DFT results

When YPt$_6$Zn (P4/mmm, no. 123) is calculated with r2SCAN, the unscreened Drude plasma energy is 4.65 eV, the minimum unscreened plasma energy over polarizations is 4.22 eV, the α$_s$ (opaque sample) is 39 %, the luminous transmittance of a 10 nm thick film is 15 %, the hyperbolic bandwidth is 0.00 eV and the average interband dielectric loss factor ε″ over the 800–2500 nm band is 38.
We ran r2SCAN+U on Fe$_5$(PO$_4$)$_4$ (P$\bar{1}$, no. 2) and found that its distance between the nearest phosphorus and oxygen atoms is 1.50 angstrom and its distance between the nearest iron and oxygen atoms is 1.93 angstrom.
When Sr$_2$Cu$_2$PuS$_5$ (C2/m, no. 12) is calculated with r2SCAN, the average Bader charge of Sr is 1.55 e, the average Bader charge of Cu is 0.48 e, the average Bader charge of Pu is 1.87 e and the average Bader charge of S is -1.19 e.
When SmTl$_3$ (Pm$\bar{3}$m, no. 221) is calculated with r2SCAN, the C11 is 76.1 GPa, the C12 is 43.8 GPa and the C44 is 23.1 GPa.